Calculated properties

Ni7Pt4Te (I4/mmm), (001) surface / RPBE (remark: on (001), next to Ni and Pt) / final-state energy EFS for H₂ dissociation (adjacent fragments, RPBE) 0.63 eV